ωB97X-D3(BJ) predicts that gaseous YCp2(SiH3)⁺ (doublet, rearranged, cation of: bis(cyclopentadienyl)(silyl)yttrium) has a Hirshfeld partial charge on yttrium of 0.64 e and a spin population (Hirshfeld) of the yttrium atom of 0.15. ωB97X-D3(BJ) gives gaseous YEt2(NH2)⁻ (doublet, rearranged, anion of: amidodiethylyttrium) a Hirshfeld partial charge on yttrium of 0.18 e and a spin population (Hirshfeld) of the yttrium atom of 0.91.